Computed values

r2SCAN gives Sr2Pd3CuGe4 [P-4m2] a formation energy of -0.64 eV/atom.
r2SCAN predicts that tetragonal NaCaRh4Ge4 [P4/mmm] has a formation energy of -0.70 eV/atom.
r²SCAN+rVV10 predicts that tetragonal RbLiZnPo2 [I-4m2] has an electron density of states mass of 0.12 m_e, an effective density of conduction states at 300 K of 9.8e+17 per cm³, a distance to the next conduction band of 1.58 eV, a hole mass of 0.76 m_e, a hole density of states mass of 4.9 m_e and an effective density of valence states at 300 K of 2.7e+20 per cm³.
r2SCAN gives orthorhombic YMgGa4 [Immm] a volume of 19.1 Å³/atom.
r2SCAN predicts that tetragonal InHfRuO6 [P4_2nm] has a nearest neighbours (Ru–O) of 1.95 Å, a nearest neighbours (Hf–O) of 2.08 Å and a nearest neighbours (In–O) of 2.13 Å.
r²SCAN+rVV10 gives CsRb3Ag2P2 [Pm] a hole mass (at 4° from a) of 2.0 m_e, a hole mass (at 4° from the normal to the ab plane) of 3.1 m_e and a hole mass (along b) of 4.2 m_e.
r²SCAN shifted to the HSE06 gap gives hexagonal Nd2OSeF2 [P6_3/m] a refractive index at 589 nm (across c) of 2.16 and a refractive index at 589 nm (along c) of 2.28.
r2SCAN gives tetragonal K2SrCeF8 [I-4m2] a formation energy of -3.79 eV/atom.
r2SCAN predicts that hexagonal ZrRuSn [P-62m] has a mean interband ε2 from 800 to 2500 nm of 16.
r²SCAN + spin-orbit coupling gives orthorhombic Cs5Nb2S4Cl9 [Immm] a valence spin splitting of 0.00 meV, a valence spin splitting coefficient α of 0.00 eV Å, a conduction spin splitting of 0.00 meV and a conduction spin splitting coefficient α of 0.00 eV Å.
r2SCAN predicts that hexagonal Ti5P3O [P6_3/mcm] has an electrons per atom (filled shells, Ti 3d) of 3.0, a band centre from the Fermi level (filled shells, Ti 3d) of -2.50 eV, an electrons per atom (filled shells, P 3p) of 3.8, a band centre from the Fermi level (filled shells, P 3p) of -4.69 eV, an electrons per atom (filled shells, O 2p) of 4.9 and a band centre from the Fermi level (filled shells, O 2p) of -6.93 eV.
r2SCAN predicts that orthorhombic LiAc4CuO8 [Cmmm] has an elastic constant (C44) of 43.8 GPa, an elastic constant (C55) of 26.4 GPa and an elastic constant (C66) of 43.6 GPa.
r2SCAN predicts that tetragonal CaYAu5Ga2 [P4/mmm] has an electrons per atom (filled shells, Ga 4p) of 2.7 and a band centre from the Fermi level (filled shells, Ga 4p) of -3.70 eV.
r²SCAN+rVV10 predicts that monoclinic La4Sb2N2Se [C2/m] has a colour CIELAB (L*) of 63, a colour CIELAB (a*) of -1, a colour CIELAB (b*) of -4 and a colour CIELAB (C*) of 4.
r²SCAN+rVV10 gives rhombohedral CdAlBiTe [R3m] an electron mass (in the ab plane) of 0.033 m_e and an electron mass (along c) of 0.065 m_e.
r²SCAN+rVV10 gives Tl3SmBi2Se6 [C2/m] an electron density of states mass of 0.26 m_e, an effective density of conduction states at 300 K of 3.3e+18 per cm³, a distance to the next conduction band of 0.77 eV, a hole mass of 0.84 m_e, a hole density of states mass of 1.0 m_e and an effective density of valence states at 300 K of 2.6e+19 per cm³.